Calculations on an O atom (bonded to 1 In and 2 Ga; 2.74 Å from the defect) at an O vacancy holding two H (charge +2; as one H on metal and a hydroxyl; the missing O was bonded to 3 Ga and 1 Zn; nearest metals Ga at 1.8 Å, Ga at 2.0 Å, Ga at 2.4 Å, Zn at 2.7 Å and Ga at 3.5 Å) in amorphous 1:4:1 indium-gallium-zinc oxide with LAK on r2SCAN geometries (remark: such values missed their lab check; a learned potential made the glass) yield a ¹⁷O quadrupolar coupling constant C_Q of 3.54 MHz.

With ωB97M-V/SMD//B3LYP-D4, we obtain for Hf(OH)F2-OHf(OH)3 + H2O2 in water, first intermediate of Hf-O bond cleavage without O-O scission of H2O2 (cluster model of HfO2) (3 further explicit waters, etchant at 1 mol/L, a path on which the metal first binds the new group; at this point: with the bond whole and a new group other than water on the metal) a bond order (Wiberg) of the Hf–O linkage to the departing fragment of 0.48, an IAO-derived charge of the hafnium center of 1.82 e and an IAO charge on the leaving O of -0.82 e.

Calculations on the complex formed by oxygen-site nitrogen and oxygen-site fluorine in HZO (space group Pc, monoclinic) (polar orthorhombic phase, Hf and Zr in alternate (001) planes, charge +1, spin 1/2, on the O site with 1 Hf and 2 Zr at a mean 2.11 Å and the O site with 2 Hf and 1 Zr at a mean 2.11 Å, about C1 symmetry, nucleus: Zr with 6 O at 2.03 to 2.30 Å and 1 N at 2.22 Å, 2.22 Å from the atom with the most spin) with PBEsol on HSE06 geometries (remark: this charge is never the stable one; the isotropic part is numerically unsure by about 3 MHz; the isotropic part lacks core polarization) yield a ⁹¹Zr Fermi contact term A_iso of 7.93 MHz.

With r2SCAN on r2SCAN+rVV10 geometries, we obtain for the reaction Se-Se + HBr → Se-Br + H-Se of one molecule with one Se-Se bond in a-GeSe2 (at the bond with the most stable TS found) (remark: barely checked against measurements; a learned potential made the glass; probably about 0.2 eV too low, to judge by coupled cluster on molecules) an Ea (from the molecule's lowest state next to the bond) of 1.13 eV.

Calculations on an O atom (neighbours Ga at 1.83 Å (which has 4 O), Ga at 1.94 Å (5 O), Ga at 2.09 Å (5 O); 1.63 Å from the defect) at an O vacancy (charge +2; the missing O was bonded to 3 Ga; nearest metals Ga at 1.9 Å, Ga at 1.9 Å, Ga at 2.0 Å, Ga at 3.1 Å and Ga at 3.2 Å) in amorphous Ga2O3 (broadened by 1 eV, energy scale aligned to the experimental peak of ZnO) with r2SCAN with half a core hole (remark: not checked against measurements; a learned potential made the glass) yield an absolute height of the 1st of 2 peaks in the oxygen K-edge absorption spectrum of 1.56 Mb and a σ_peak (O K-edge, 2nd of 2 peaks) of 0.53 Mb.

With rev-vdW-DF2//r2SCAN+rVV10, we obtain for the etch step (*NH)SiF2(CH3) + HF(g) → *NH2 + SiF3(CH3)(g) (HF breaking the last Si-N back bond) on SiO2(101) surface in the α-cristobalite phase with a silanol number of 4.9 OH/nm² (single silanols) (lateral cell size: 1.63 nm²) (remark: r2SCAN+rVV10 missed its lab check on barriers) an intrinsic activation barrier (referenced to the adsorbed reactants) of 0.43 eV, a saddle-point energy relative to the separated-reactant asymptote of -0.03 eV, an activation energy of the reverse reaction starting from the adsorbed products of 0.91 eV and an overall activation energy (maximum energy rise from any state to any later state, desorption included) of 0.43 eV.

With DFT-r2SCAN, we obtain for vacancy-mediated antimony diffusion in osmium (space group P63/mmc, hexagonal) (replacing osmium, with an osmium-site vacancy as its partner) a Bader charge on Sb at the saddle point of 0.60 e, a m_Sb at the TS of 0 μB, a transition-state relaxation volume of 4.4 Å^3 and a shortest Sb-Os interatomic distance at the saddle point of 2.62 Å.

With r2SCAN+rVV10, we obtain for the reaction Al(OH)* + F* + H2O(g) → Al(OH)2* + HF(g) at a top Al atom (originally bonded to 6 F) on α-AlF3(01-12) at its sixfold site (1.92 nm² cell) (remark: not checked against measurements) an energy of reaction for ligand uptake of 0.14 eV.